Simulation summary

DFT (r2SCAN) gives YTi4Rh5 [P4/mmm] a plasma frequency of 3.75 eV, a rms Fermi velocity of 3.27 ×10⁵ m/s, a resistivity times mean free path of 12.2 ×10⁻¹⁶ Ω m², a lowest plasma frequency of 1.51 eV, a highest plasma frequency of 4.47 eV and a resistivity times mean free path along best axis of 8.66 ×10⁻¹⁶ Ω m².
DFT (r2SCAN) predicts that MnPd12Ag3 [P4/mmm] has a plasma frequency of 5.44 eV, a rms Fermi velocity of 4.32 ×10⁵ m/s, a resistivity times mean free path of 9.32 ×10⁻¹⁶ Ω m², a lowest plasma frequency of 5.30 eV, a highest plasma frequency of 5.51 eV and a resistivity times mean free path along best axis of 9.16 ×10⁻¹⁶ Ω m².